{"compound": "hydroxylated α-cristobalite SiO2(101) (single silanols, 4.9 OH/nm²)", "system": "gain peak (mostly the C-H stretch of CH bonded to two C and Hf) in the infrared difference spectrum (after less before, reacting groups only, field normal to the surface, 20 cm-1 line width) of the step O-H* + Hf(MeCp)2Me(OMe) → O-Hf(MeCp)Me(OMe)* + MeCpH, in-plane cell area of 1.6 nm²", "method": "r2SCAN+rVV10", "remark": "such values missed their lab check in r2SCAN+rVV10; the product may have lower forms", "harmonic frequency [cm-1]": 3195}